Crystal  Space group  System  Method  Remark  Result
Mg4GeSe5  I4/m  -  r²SCAN  -  formation energy per atom -1.18 eV atom⁻¹
Hg1 Mg1 S1 Se2 Zn1  Cc  -  LDA  doubtful: it includes the strain energy of another functional's geometry  formation energy per atom -0.74 eV atom⁻¹
Mg2CdZnSe4  P-4m2  +2% biaxial strain in the (110) plane, other dimensions held  GGA-PBEsol  without LO-TO splitting  top zone-centre optical mode 314 cm-1
Y3AlN  Pm-3m  -  WC  -  DOS near EF (about ±0.2 eV) 0.401 states/eV per atom
CdPbSe2  P4/mmm  -  HSEsol  -  volume 25.3 Å3/atom
Ni1 Ta3 W2  P4/mmm  -  GGA-PBEsol  without LO-TO splitting  top zone-centre optical mode 194 cm-1
Cd1 Li4 N2  R-3m  -  GGA-PBEsol  -  calculated band gap Eg 0.58 eV
PSF3  Pmn21  -  HSE06+D3  -  calculated Eg^dir 6.135 eV